First-principles data

DFT (r2SCAN) predicts that inverse perovskite La3InN has a net moment of 0.0 μB/atom.

DFT (r2SCAN) predicts that Ag2Nb3TeS6 (Amm2, orthorhombic) has a net moment of 0.0 μB/atom.